Calculations on InNi2Ti (space group Fm-3m) (compare: mixture) with LDA against the same mixture relaxed again yield a LDA energy relative to the mixture of competing phases of 23 meV atom⁻¹.

With LDA against the same mixture relaxed again, we obtain for Rh5Y (space group P6/mmm) (compare: mixture) a LDA energy relative to the mixture of competing phases of 107 meV atom⁻¹.

With LDA against the same mixture relaxed again, we obtain for C15 LaPt2 (space group Fd-3m) (compare: mixture) a LDA energy relative to the mixture of competing phases of -36 meV atom⁻¹.

Calculations on SbSe2 (space group C2/m) (compare: mixture) with LDA against the same mixture relaxed again yield a LDA energy relative to the mixture of competing phases of 5 meV atom⁻¹.

Calculations on CoGaY (space group Pnma) (compare: mixture) with LDA against the same mixture yield a LDA energy relative to the mixture of competing phases of -93 meV atom⁻¹.

Calculations on B2Fe3 (space group P4/mbm) (compare: mixture) with LDA against the same mixture relaxed again yield a LDA energy relative to the mixture of competing phases of 73 meV atom⁻¹.

With LDA against the same mixture relaxed again, we obtain for C3HfZr2 (space group P-3m1) (compare: mixture) a LDA energy relative to the mixture of competing phases of 2 meV atom⁻¹.

Calculations on C4Nb3Zr (space group R-3m) (compare: mixture) with LDA against the same mixture relaxed again yield a LDA energy relative to the mixture of competing phases of 9 meV atom⁻¹.